First-principles data

| crystal | symmetry | case | functional | remark | result | lab value |
|---|---|---|---|---|---|---|
| NbRhCo4 | F-43m | - | r²SCAN | - | D(E) averaged from about 0.2 eV below to about 0.2 eV above E_F 0.975 states/eV per atom; near-E_F spin polarization -54.89 %; max. atomic spin moment m_s 1.912 Bohr magnetons | - |
| CdZn4S3Te2 | Imm2 | - | HSE | without LO-TO splitting | highest-frequency Γ mode without LO–TO splitting 300 cm-1 | - |
| Zn4SeS3Cl4 | P1 | - | r²SCAN | - | mean atomic volume 23.2 Å3/atom | - |
| Ag2ZnGeTe4 | I-4 | - | PET-OMat-S (machine-learned potential) | without LO-TO splitting | highest-frequency Γ mode without LO–TO splitting 202 cm-1 | - |
| MnFeCo2Ni8 | Fmm2 | - | HSE | doubtful: the cell isn't fully relaxed | net magnetic moment μ 1.54 μB/atom | - |
| Y4SbS3 | I4/mmm | - | optB88-vdW | - | mean atomic volume 23.5 Å3/atom | - |
| Tl2GeCl5Br | I4mm | - | PET-OMAD-S (machine-learned potential) | - | ΔE_f -0.92 eV/atom | - |
| AgAlSe2 | P3m1 | +0.5% uniaxial strain along [1-100] | PBEsol+D3(BJ) | - | calculated E_gap 0.82 eV | unstrained AgAlSe2 (chalcopyrite, I-42d): band gap 2.55 eV |
| Y2S2Te | P-3m1 | - | r²SCAN | - | frequency of the lowest Γ-point optical mode (negative values denote imaginary frequencies) 84.99 cm-1 | - |
| B3P2Sb | P3m1 | +1% biaxial strain in the (0001) plane | HSE | - | mean atomic volume 13.8 Å3/atom | - |
| NaAg2GaCl6 | R3 | - | PET-OMat-S (machine-learned potential) | - | Voigt–Reuss–Hill shear modulus 7.74 GPa; isotropic Young's modulus in the Voigt–Reuss–Hill (VRH) scheme 21.28 GPa; elastic constant C11 44.94 GPa; elastic constant C12 28.73 GPa; elastic constant C13 18.13 GPa; elastic constant C33 38.46 GPa | - |
| C2H3AgClN | P21/m | at 3 GPa | rVV10 | - | mean atomic volume 11.8 Å3/atom | - |
| MgVGe | P4/nmm | - | optPBE-vdW | - | D(E) averaged from about 0.2 eV below to about 0.2 eV above E_F 0.570 states/eV per atom | - |
| NiTiAl2 | P3m1 | - | GGA-PBEsol | - | calculated E_gap 0.00 eV | - |
| GaAl4AsSb4 | R3m | +3% biaxial strain in the (0001) plane, other dimensions held | TM | - | strain energy per atom 20.38 meV/atom; average in-plane normal stress (+ tensile, − compressive) 3.705 GPa | - |
| NaLi3Cl4 | Imm2 | - | AM05 | - | direction-averaged hole mass m_h (harmonic mean) 1.228 mₑ | - |
| V2Ni3Pd | Pmm2 | - | SevenNet-0 (machine-learned potential) | - | Voigt–Reuss–Hill shear modulus 53.09 GPa; isotropic Young's modulus in the Voigt–Reuss–Hill (VRH) scheme 146.4 GPa; highest Gamma-point phonon wavenumber of the calculated cell 254.3 cm-1; Voigt-Reuss-Hill Poisson ratio ν_VRH 0.379; longitudinal sound velocity v_l (polycrystalline) 5.569 km s⁻¹; polycrystalline transverse sound velocity 2.460 km s⁻¹ | - |
| Cd2Be2S3Se | Amm2 | - | GGA-PBEsol | - | direction-averaged hole mass m_h (harmonic mean) 0.397 mₑ; Voigt–Reuss–Hill shear modulus 30.46 GPa; isotropic Young's modulus in the Voigt–Reuss–Hill (VRH) scheme 80.19 GPa; highest Gamma-point phonon wavenumber of the calculated cell 531.3 cm-1; Voigt-Reuss-Hill Poisson ratio ν_VRH 0.316; longitudinal sound velocity v_l (polycrystalline) 5.061 km s⁻¹ | - |
| MnFeO3 | R3 | - | HSE | - | ΔE_f -1.76 eV/atom | - |
| Ti3GeN2 | P6_3/mmc | - | GGA-PBEsol | - | calculated E_gap 0.00 eV | - |
| NaAgGa2Te4 | I-4 | -2.25% biaxial strain in the (001) plane, other dimensions held | r²SCAN | without LO-TO splitting | highest-frequency Γ mode without LO–TO splitting 219 cm-1 | - |
| PdMn3B2 | Fmm2 | - | MACE-MPA-0 (machine-learned potential) | - | ΔE_f -0.21 eV/atom | - |
| ScPt2Sn | I4/mmm | - | GGA-PBEsol | without LO-TO splitting | highest-frequency Γ mode without LO–TO splitting 217 cm-1 | - |
| L12 Ni3Ge | Pm-3m | - | PET-OMat-S (machine-learned potential) | without LO-TO splitting | highest-frequency Γ mode without LO–TO splitting 287 cm-1 | - |
| TiNbMo6 | Amm2 | - | PET-OMAD-S (machine-learned potential) | without LO-TO splitting | highest-frequency Γ mode without LO–TO splitting 283 cm-1 | - |
| Na2Ga2SSe3 | R3m | - | r²SCAN+D3(BJ) | - | ΔE_f -0.20 eV/atom | - |
| HgZn4SeTe4 | Cm | -0.75% biaxial strain in the (001) plane | HSE | - | unit cell dimension a 22.42 Å; lattice parameter b 4.304 Å; unit-cell parameter c 6.172 Å; theoretical density 6.089 g cm⁻³; average nearest-neighbor distance ⟨d_NN⟩ 2.601 Å; smallest first-neighbour distance of tellurium 2.630 Å | - |
| Ag2HgSiSe3Te | Cm | +0.75% biaxial strain in the (001) plane | PET-OMat-S (machine-learned potential) | - | frequency of the lowest Γ-point optical mode (negative values denote imaginary frequencies) 20.90 cm-1 | - |
| Ta3RuN4 | P-3m1 | - | GGA-PBEsol | - | D(E) averaged from about 0.2 eV below to about 0.2 eV above E_F 0.519 states/eV per atom; Voigt–Reuss–Hill shear modulus 184.6 GPa; isotropic Young's modulus in the Voigt–Reuss–Hill (VRH) scheme 470.4 GPa; elastic constant C11 545.0 GPa; elastic constant C12 247.4 GPa; elastic constant C13 196.5 GPa | - |
| ordered Ga0.5Al0.5P | P2_1/m | - | DFT-LDA | - | mean atomic volume 20.1 Å3/atom | - |
| Hf2ZrCuN | P4/mmm | - | GGA-PBEsol | - | frequency of the lowest Γ-point optical mode (negative values denote imaginary frequencies) 86.76 cm-1 | - |
| InSbS3 | C2/m | -0.5% biaxial strain in the (100) plane | rVV10 | - | calculated direct band gap 1.146 eV | - |